crystal  case  theory  remark  result
hybrid organosilica glass (SiCOH) with CH₂ substituted for one in four bridging oxygens (simulation cell Si₃₂C₁₆O₄₈H₃₂)  one Xe atom, at the bottleneck of one simulation cell, in a ring of 8 Si, 1 C and 7 O atoms, centered 1.81 Å from the nearest atom of the unperturbed glass, shortest contact Xe–H 2.71 Å  transition-state theory on r2SCAN+rVV10  not checked against measurements; the glass is a bond-switching model; uncertain by an order of magnitude or more; a real film may be far more permeable  common logarithm of that cell's permeation coefficient in mol/(m s Pa) for a dilute gas at 200 °C -27.1; common logarithm of that cell's permeation coefficient in mol/(m s Pa) for a dilute gas at 400 °C -23.3
porous organosilicate glass (SiCOH) with two methyl groups to three Si (modelled as Si27C18O45H54)  one Cl2 molecule, at one cell's bottleneck, centred 3.03 Å from the nearest atom of the undisturbed glass, closest contact Cl to H 2.64 Å  transition-state theory on r2SCAN+rVV10  not checked against measurements; the glass is a bond-switching model; may hold only below about 10^4 Pa; for the intact gas, which may also react with the glass; a lower path may be missing; uncertain by an order of magnitude or more; a real film may be far more permeable  common logarithm of that cell's permeation coefficient in mol/(m s Pa) for a dilute gas at 25 °C -9.8
a-Si:H with 10 at.% H (H₁₂Si₁₀₈ model)  one Ne atom  transition-state theory on rev-vdW-DF2 on r2SCAN+rVV10 geometries  not checked against measurements; a learned potential made the glass; uncertain by an order of magnitude or more; a real film may be far more permeable; in some cells the top is approximate, as no saddle converged  base-10 logarithm of the dilute-gas permeability P in mol/(m s Pa) at 25 °C, median across 5 cells -50.0; base-10 logarithm of the dilute-gas permeability P in mol/(m s Pa) at 200 °C, median across 5 cells -36.8; base-10 logarithm of the dilute-gas permeability P in mol/(m s Pa) at 400 °C, median across 5 cells -30.1
non-crystalline Si₃N₄  one He atom  transition-state theory on r2SCAN on r2SCAN+rVV10 geometries  not checked against measurements; a learned potential made the glass; uncertain by an order of magnitude or more; a real film may be far more permeable  base-10 logarithm of the dilute-gas permeability P in mol/(m s Pa) at 25 °C, median across 5 cells -52.7; base-10 logarithm of the dilute-gas permeability P in mol/(m s Pa) at 200 °C, median across 5 cells -38.2; base-10 logarithm of the dilute-gas permeability P in mol/(m s Pa) at 400 °C, median across 5 cells -30.9; base-10 logarithm of the dilute-gas permeability P in mol/(m s Pa) at 900 °C, median across 5 cells -23.5
Si₃₆F₈O₆₈ model of FSG (SiOF) containing 7 atom % F  one HF molecule, at the bottleneck of one simulation cell, within a ring of 6 Si and 6 O, centered 2.26 Å from the nearest atom of the unperturbed glass, shortest contact H···O 1.56 Å  transition-state theory on r2SCAN+rVV10  not checked against measurements; the glass is a bond-switching model; uncertain by an order of magnitude or more; a real film may be far more permeable  common logarithm of that cell's permeation coefficient in mol/(m s Pa) for a dilute gas at 200 °C -15.9; common logarithm of that cell's permeation coefficient in mol/(m s Pa) for a dilute gas at 400 °C -15.6; common logarithm of that cell's permeation coefficient in mol/(m s Pa) for a dilute gas at 900 °C -15.2
non-crystalline Si₄O₅N₂  one HCl molecule  transition-state theory on PBE0-D3(BJ) on r2SCAN+rVV10 geometries  not checked against measurements; a learned potential made the glass; for the intact gas, which may also react with the glass; uncertain by an order of magnitude or more; a real film may be far more permeable; in some cells a lower path may be missing, or the top is approximate, as no saddle converged  base-10 logarithm of the dilute-gas permeability P in mol/(m s Pa) at 25 °C, median across 5 cells -62.1; base-10 logarithm of the dilute-gas permeability P in mol/(m s Pa) at 200 °C, median across 5 cells -45.0; base-10 logarithm of the dilute-gas permeability P in mol/(m s Pa) at 400 °C, median across 5 cells -36.3; base-10 logarithm of the dilute-gas permeability P in mol/(m s Pa) at 900 °C, median across 5 cells -27.4
hydrogenated amorphous silicon carbonitride (SiCN:H) with 39% H (modelled as Si36N22C28H54)  one CO2 molecule, at one cell's bottleneck, centred 1.9 Å from the nearest atom of the undisturbed glass, closest contact C to H 2.02 Å  transition-state theory on r2SCAN+rVV10  not checked against measurements; the glass is a bond-switching model; for the intact gas, which may also react with the glass; uncertain by an order of magnitude or more; a real film may be far more permeable  common logarithm of that cell's permeation coefficient in mol/(m s Pa) for a dilute gas at 200 °C -17.5; common logarithm of that cell's permeation coefficient in mol/(m s Pa) for a dilute gas at 400 °C -16.8
densified amorphous SiO2  one H2O molecule  transition-state theory on r2SCAN+rVV10  not checked against measurements; the glass is a bond-switching model; uncertain by an order of magnitude or more; a real film may be far more permeable; in some cells a lower path may be missing  base-10 logarithm of the dilute-gas permeability P in mol/(m s Pa) at 200 °C, median across 5 cells -23.4; base-10 logarithm of the dilute-gas permeability P in mol/(m s Pa) at 400 °C, median across 5 cells -21.0; base-10 logarithm of the dilute-gas permeability P in mol/(m s Pa) at 900 °C, median across 5 cells -18.4
amorphous TiSi2O6  one H2 molecule, at one cell's bottleneck, in a ring of 3 Ti, 4 Si and 7 O atoms, centred 2.05 Å from the nearest atom of the undisturbed glass, closest contact H to O 2.15 Å  transition-state theory on r2SCAN+rVV10  not checked against measurements; a learned potential made the glass; uncertain by an order of magnitude or more; a real film may be far more permeable  common logarithm of that cell's permeation coefficient in mol/(m s Pa) for a dilute gas at 25 °C -20.4; common logarithm of that cell's permeation coefficient in mol/(m s Pa) for a dilute gas at 200 °C -17.6; common logarithm of that cell's permeation coefficient in mol/(m s Pa) for a dilute gas at 400 °C -16.2; common logarithm of that cell's permeation coefficient in mol/(m s Pa) for a dilute gas at 900 °C -14.7
hydrogen-containing amorphous carbon (36 at.% H, cell formula C₉₆H₅₄)  one Ar atom, at the bottleneck of one cell, 21-membered C ring, centered 1.32 Å from the nearest atom of the unperturbed glass, shortest contact Ar–H 2.17 Å  transition-state theory on r2SCAN+rVV10  not checked against measurements; the glass is a bond-switching model; uncertain by an order of magnitude or more; a real film may be far more permeable  common logarithm of that cell's permeation coefficient in mol/(m s Pa) for a dilute gas at 25 °C -43.6; common logarithm of that cell's permeation coefficient in mol/(m s Pa) for a dilute gas at 200 °C -32.7; common logarithm of that cell's permeation coefficient in mol/(m s Pa) for a dilute gas at 400 °C -27.1
organosilicate glass (SiCOH) with one methyl group to three Si (modelled as Si30C10O55H30)  one HF molecule  transition-state theory on r2SCAN+rVV10  not checked against measurements; the glass is a bond-switching model; uncertain by an order of magnitude or more; a real film may be far more permeable; in some cells a lower path may be missing, or the gas only turns or shifts at the saddle  base-10 logarithm of the dilute-gas permeability P in mol/(m s Pa) at 200 °C, median across 5 cells -11.7; base-10 logarithm of the dilute-gas permeability P in mol/(m s Pa) at 400 °C, median across 5 cells -12.2
borosilicate glass (BSG) with 4 B atoms per 15 Si atoms (Si₃₀B₈O₇₂ cell)  one Ar atom, in the ring of 6 Si, 2 B and 8 O forming one cell's limiting constriction, whose centre lies 2.02 Å from the nearest atom of the undistorted network, shortest contact 2.57 Å for Ar···O  transition-state theory on r2SCAN+rVV10  not checked against measurements; the glass is a bond-switching model; uncertain by an order of magnitude or more; a real film may be far more permeable  common logarithm of that cell's permeation coefficient in mol/(m s Pa) for a dilute gas at 200 °C -27.7; common logarithm of that cell's permeation coefficient in mol/(m s Pa) for a dilute gas at 400 °C -23.7; common logarithm of that cell's permeation coefficient in mol/(m s Pa) for a dilute gas at 900 °C -19.6
amorphous SiBCN with 8 at.% H (Si₂₈B₂₄N₅₄C₈H₁₀ model)  one Ar atom  transition-state theory on PBE0-D3(BJ) on r2SCAN+rVV10 geometries  not checked against measurements; the glass is a bond-switching model; uncertain by an order of magnitude or more; a real film may be far more permeable  base-10 logarithm of the dilute-gas permeability P in mol/(m s Pa) at 200 °C, median across 5 cells -29.8; base-10 logarithm of the dilute-gas permeability P in mol/(m s Pa) at 400 °C, median across 5 cells -25.2
hydrogenated amorphous silicon carbonitride (SiCN:H) with 21% H (modelled as Si46N32C26H28)  one HCl molecule  transition-state theory on PBE0-D3(BJ) on r2SCAN+rVV10 geometries  not checked against measurements; the glass is a bond-switching model; may hold only below about 10^2 Pa; for the intact gas, which may also react with the glass; may be too low, as a cell with no path isn't counted; uncertain by an order of magnitude or more; a real film may be far more permeable  log10 of the permeability in mol/(m s Pa) (dilute gas, 25 °C, median from one cell) -28.4
amorphous SiO₂ containing one OH for every six silicon atoms (simulated as Si₃₆O₇₅H₆)  one Kr atom  transition-state theory on rev-vdW-DF2 on r2SCAN+rVV10 geometries  not checked against measurements; the glass is a bond-switching model; uncertain by an order of magnitude or more; a real film may be far more permeable  base-10 logarithm of the dilute-gas permeability P in mol/(m s Pa) at 200 °C, median across 5 cells -29.5; base-10 logarithm of the dilute-gas permeability P in mol/(m s Pa) at 400 °C, median across 5 cells -25.0
amorphous Si2N2O  one Ar atom  transition-state theory on r2SCAN+rVV10  not checked against measurements; a learned potential made the glass; uncertain by an order of magnitude or more; a real film may be far more permeable  base-10 logarithm of the dilute-gas permeability P in mol/(m s Pa) at 25 °C, median across 5 cells -96.7; base-10 logarithm of the dilute-gas permeability P in mol/(m s Pa) at 200 °C, median across 5 cells -66.3; base-10 logarithm of the dilute-gas permeability P in mol/(m s Pa) at 400 °C, median across 5 cells -51.0; base-10 logarithm of the dilute-gas permeability P in mol/(m s Pa) at 900 °C, median across 5 cells -35.4
amorphous Si-O-C network in which 9% of the atoms are C and none are H (model stoichiometry Si₄₂C₁₀O₆₄)  one HCl molecule, at the bottleneck of one simulation cell, within a ring of 9 Si and 9 O, centered 2.43 Å from the nearest atom of the unperturbed glass, shortest contact H···O 2.16 Å  transition-state theory on r2SCAN+rVV10  not checked against measurements; the glass is a bond-switching model; may hold only below about 10^4 Pa; for the intact gas, which may also react with the glass; the top is approximate, as no saddle converged; uncertain by an order of magnitude or more; a real film may be far more permeable  common logarithm of that cell's permeation coefficient in mol/(m s Pa) for a dilute gas at 25 °C -26.2
a-SiC:H with 42 at.% H (modeled as Si₄₀C₄₄H₆₀)  one H2O molecule, one cell, at the bottleneck, ring composition Si9C9, d(center–nearest atom, pristine glass) = 1.56 Å, contact d_min = 1.46 Å (H···H)  transition-state theory on r2SCAN+rVV10  not checked against measurements; the glass is a bond-switching model; may hold only below about 10^5 Pa; a lower path may be missing; uncertain by an order of magnitude or more; a real film may be far more permeable  common logarithm of that cell's permeation coefficient in mol/(m s Pa) for a dilute gas at 25 °C -34.7
amorphous SiOCN with 11 at.% H (Si₄₀O₄₀N₁₈C₁₀H₁₄ model)  one Kr atom, at the bottleneck of one simulation cell, in a ring of 9 Si, 6 N and 3 O atoms, centered 1.64 Å from the nearest atom of the unperturbed glass, shortest contact Kr–H 2.42 Å  transition-state theory on r2SCAN+rVV10  not checked against measurements; the glass is a bond-switching model; uncertain by an order of magnitude or more; a real film may be far more permeable  common logarithm of that cell's permeation coefficient in mol/(m s Pa) for a dilute gas at 200 °C -30.8; common logarithm of that cell's permeation coefficient in mol/(m s Pa) for a dilute gas at 400 °C -25.9
amorphous Al2O3  one Kr atom  transition-state theory on rev-vdW-DF2 on r2SCAN+rVV10 geometries  not checked against measurements; a learned potential made the glass; uncertain by an order of magnitude or more; a real film may be far more permeable; in some cells the gas only turns or shifts at the saddle, or one of the path's saddles is unconfirmed, so the barrier may be too low, or a lower path may be missing, or the top is approximate, as no saddle converged  base-10 logarithm of the dilute-gas permeability P in mol/(m s Pa) at 25 °C, median across 5 cells -120.9; base-10 logarithm of the dilute-gas permeability P in mol/(m s Pa) at 200 °C, median across 5 cells -81.6; base-10 logarithm of the dilute-gas permeability P in mol/(m s Pa) at 400 °C, median across 5 cells -61.7
a-BN (sp²)  one Ne atom  transition-state theory on rev-vdW-DF2 on r2SCAN+rVV10 geometries  not checked against measurements; the glass is a bond-switching model; uncertain by an order of magnitude or more; a real film may be far more permeable  base-10 logarithm of the dilute-gas permeability P in mol/(m s Pa) at 25 °C, median across 5 cells -40.2; base-10 logarithm of the dilute-gas permeability P in mol/(m s Pa) at 200 °C, median across 5 cells -30.5; base-10 logarithm of the dilute-gas permeability P in mol/(m s Pa) at 400 °C, median across 5 cells -25.6
non-crystalline ZrO₂  one Kr atom, at the bottleneck of one simulation cell, within a ring of 5 Zr and 5 O, centered 1.68 Å from the nearest atom of the unperturbed glass, shortest contact Kr···O 2.55 Å  transition-state theory on r2SCAN+rVV10  not checked against measurements; a learned potential made the glass; bonds of the glass change; a lower path may be missing; uncertain by an order of magnitude or more; a real film may be far more permeable  common logarithm of that cell's permeation coefficient in mol/(m s Pa) for a dilute gas at 25 °C -125.6; common logarithm of that cell's permeation coefficient in mol/(m s Pa) for a dilute gas at 200 °C -84.6; common logarithm of that cell's permeation coefficient in mol/(m s Pa) for a dilute gas at 400 °C -63.8
phosphosilicate glass with one P to eight Si (modelled as Si32P4O74)  one CO2 molecule, at one cell's bottleneck, in a ring of 12 Si and 12 O atoms, centred 2.03 Å from the nearest atom of the undisturbed glass, closest contact C to O 2.42 Å  transition-state theory on r2SCAN+rVV10  not checked against measurements; the glass is a bond-switching model; may hold only below about 10^4 Pa; uncertain by an order of magnitude or more; a real film may be far more permeable  common logarithm of that cell's permeation coefficient in mol/(m s Pa) for a dilute gas at 25 °C -25.2
borophosphosilicate glass with three B and two P to 14 Si (modelled as Si28B6P4O75)  one Ar atom  transition-state theory on r2SCAN on r2SCAN+rVV10 geometries  not checked against measurements; the glass is a bond-switching model; uncertain by an order of magnitude or more; a real film may be far more permeable  base-10 logarithm of the dilute-gas permeability P in mol/(m s Pa) at 25 °C, median across 5 cells -35.0; base-10 logarithm of the dilute-gas permeability P in mol/(m s Pa) at 200 °C, median across 5 cells -27.2; base-10 logarithm of the dilute-gas permeability P in mol/(m s Pa) at 400 °C, median across 5 cells -23.2; base-10 logarithm of the dilute-gas permeability P in mol/(m s Pa) at 900 °C, median across 5 cells -19.2